DFT results

monoclinic ZrO₂, Nb dopant on a Zr site complexed with a missing O atom, charge +2, spin 1/2, on the O site with 3 Zr at a mean 2.09 Å, about C1 symmetry, nucleus: Zr with 6 O at 2.04 to 2.24 Å, 3.57 Å from the atom with the most spin | DD-PBE0 on HSE06 geometries (remark: hardly checked against measurements for such a metal; the isotropic part lacks core polarization) | ⁹¹Zr anisotropic hyperfine coupling constant b (A∥ = a + 2b): -2.41 MHz